DFT-r2SCAN run on Tm6ReO12 (space group R-3) (remark: 4f moments left out; the magnetic order is undecided) finished: max. atomic moment = 0.46 Bohr magnetons, J_s = 0.05 T, energy by which FM order is favored over the best competing order = 0.0 meV per magnetic atom